Computed values

Compound, Symmetry, System, Theory, Remark, ¹⁷O A-tensor eigenvalue of smallest magnitude [MHz], Oxygen-17 hyperfine interaction tensor eigenvalue with the middle absolute value [MHz], ¹⁷O principal hyperfine coupling constant (largest in magnitude) [MHz], Core-polarization contribution to the ¹⁷O isotropic hyperfine coupling constant [MHz]
monoclinic ZrO2, P21/c, "La on Zr's site next to a vacancy of O, charge -2, spin 1/2, on the O site with 3 Zr at a mean 2.09 Å, about C1 symmetry, nucleus: O with 4 Zr at 2.15 to 2.25 Å, 2.2 Å from the atom with the most spin", hybrid DFT (HSE06), -, 3.71, 5.71, -9.46, 2.08
β-Ga₂O₃, -, "pair made of Be incorporated on the Ga sublattice and Li incorporated on the Ga sublattice, charge -2, spin 1/2, on the Ga site with 4 O at a mean 1.84 Å and the Ga site with 6 O at a mean 2.00 Å, about C1 symmetry, nucleus: O with 1 Be at 1.66 Å and 2 Ga at 1.93 Å, 2.6 Å from the atom with the most spin", hybrid DFT (HSE06), -, 1.26, 1.42, -21.4, 6.17
alpha-Al₂O₃, -, "pair made of Ga incorporated on the Al sublattice and La incorporated on the Al sublattice, charge -1, spin 1/2, about C1 symmetry, nucleus: O with 3 Al at 1.79 to 1.91 Å and 1 Ga at 2.00 Å, 2.0 Å from the atom with the most spin", hybrid DFT (HSE06), this charge is never the stable one, -124, -124, -169, 10.1
monoclinic HfO₂, -, "pair made of Al incorporated on the Hf sublattice and Sn incorporated on the Hf sublattice, charge 0, spin 1/2, about C1 symmetry, nucleus: O with 1 Al at 1.85 Å and 2 Hf at 2.04 to 2.13 Å, 2.64 Å from the atom with the most spin", hybrid DFT (HSE06), "a lower, rearranged state exists", -0.70, -0.78, -18.9, 4.82
antiferrodistortive TiSrO₃, -, "Mn incorporated on the Ti sublattice, charge -1, spin 2, about C1 symmetry, nucleus: O with 1 Mn at 1.92 Å, 1 Ti at 1.96 Å and 4 Sr at 2.70 to 2.79 Å, 1.92 Å from the atom with the most spin", hybrid DFT (HSE06), some of the distortion may be the host's own, -1.27, -1.60, 3.48, 0.16
rutile SnO₂, "P4₂/mnm, tetragonal", "Zn incorporated on the Sn sublattice, charge +1, spin 3/2, about Cs symmetry, nucleus: O with 2 Sn at 2.18 to 2.19 Å and 1 Zn at 2.28 Å, 2.88 Å from the atom with the most spin", hybrid DFT (HSE06), "a lower, rearranged state exists", 27.4, 27.5, -104, 39.0
zinc-blende SiGe, F-43m, "P on Ge's site next to interstitial O, an ordered alloy, charge 0, spin 1/2, about Cs symmetry, nucleus: O with 1 P at 1.59 Å and 1 Si at 1.64 Å, part of the defect, 1.59 Å from the atom with the most spin", hybrid DFT (HSE06), this charge is never the stable one; probably depends on the cell's size; sensitive to the k-mesh, -34.3, -34.3, -34.8, -1.01
cubic Y₂O₃, -, "Sc incorporated on the Y sublattice, charge +1, spin 1/2, on the Y site with 6 O at a mean 2.28 Å, about C1 symmetry, nucleus: O with 1 Sc at 2.18 Å and 3 Y at 2.27 to 2.38 Å, 2.85 Å from the atom with the most spin", hybrid DFT (HSE06), -, 2.55, 2.58, -28.3, 8.76
quartz (SiO₂), "P3₂21, trigonal", "pair made of Hf incorporated on the Si sublattice and a native O interstitial, charge +2, spin 1, about C1 symmetry, nucleus: O with 1 O at 1.22 Å and 1 Si at 1.90 Å, 1.22 Å from the atom with the most spin", hybrid DFT (HSE06), -, 21.5, -61.8, -95.2, 53.1
ordered Hf₀.₅Zr₀.₅O₂, "Pc, monoclinic", "pair made of Al incorporated on the Hf sublattice and La incorporated on the Zr sublattice, polar orthorhombic phase, Hf and Zr in alternate (001) planes, charge -1, spin 1/2, about C1 symmetry, nucleus: O with 2 Zr at 2.04 to 2.17 Å and 1 Hf at 2.13 Å, 4.57 Å from the atom with the most spin", hybrid DFT (HSE06), this charge is never the stable one, -0.69, -0.85, -17.1, 4.48
HfSiO₄, "I4₁/amd, tetragonal", "Co incorporated on the Hf sublattice, charge -1, spin 2, about C2v symmetry, nucleus: O with 1 Si at 1.59 Å and 1 Hf at 2.01 Å, 2.64 Å from the atom with the most spin, mean of 2 alike", hybrid DFT (HSE06), -, 0.20, 0.22, -3.45, 0.60
MgO, -, "pair made of Na incorporated on the Mg sublattice and Ti incorporated on the Mg sublattice, charge -1, spin 1, about C2v symmetry, nucleus: O with 6 Mg at 2.10 to 2.11 Å, 4.69 Å from the atom with the most spin, mean of 4 alike", hybrid DFT (HSE06), -, -0.25, -0.25, -0.63, 0.02